Calculated properties

Q: What does r2SCAN+rVV10 give for Cmcm HfSi2(021) on P42/mnm IrO2(100)?
A: The interfacial work of separation is 4.48 J m-2, the minimum distance across the interface d$_{min}$ is 1.64 Å and the Φ(HfSi$_{2}$) − Φ(IrO$_{2}$) is -1.37 eV.

Q: What does r2SCAN+rVV10 give for Zr(10$\bar{1}$0) (P6$_{3}$/mmc) on top of Cu$_{2}$MgSiSe$_{4}$(110) (Pmn2$_{1}$) (remark: this method failed a lab check: work of separation)?
A: The interfacial work of separation is 2.25 J m-2.

Q: What does HSE06+SOC give for the junction between In$_{0.1875}$Al$_{0.1875}$Ga$_{0.625}$N and GaN, coherently strained to (10$\bar{1}$0)-oriented GaN (remark: this method failed a lab check: barrier for holes)?
A: The valence band step from GaN to In$_{0.1875}$Al$_{0.1875}$Ga$_{0.625}$N is -0.009 eV.

Task: estimate the r2SCAN+rVV10 with HSE06 band edges result for TiN(001) on SiO2(110) (rutile structure).
Answer: n-SBH 3.38 eV

Task: estimate the r2SCAN+rVV10 result for ZrMo$_{2}$(111) (Fd$\bar{3}$m) on top of Sr$_{3}$P$_{2}$O$_{8}$(0001) (R$\bar{3}$m).
Answer: minimum distance across the interface d$_{min}$ 2.35 Å and interface dipole barrier 4.44 eV

Q: What does r2SCAN+rVV10 give for CrN(100) (Fm$\bar{3}$m) on top of CdS(100) (F$\bar{4}$3m)?
A: The interfacial work of separation is 0.98 J m-2, the minimum distance across the interface d$_{min}$ is 2.27 Å and the interface dipole barrier is -0.05 eV.

Task: estimate the r2SCAN+rVV10 result for CaZrO$_{3}$(010) (Pnma) on top of Pt(100) (Fm$\bar{3}$m) (remark: it rests on a soft mode; an idealized interface; this method failed its lab check).
Answer: inverse interface capacitance (electronic and ionic response) 0.2 m²/F and excess equivalent oxide thickness Δt$_{eq}$ with ions relaxed in the field 0.1 Å

Q: What does r2SCAN+rVV10 with HSE06 band edges give for a PtTeSe/phosphorene heterobilayer?
A: The conduction band step from phosphorene to PtTeSe is -0.597 eV.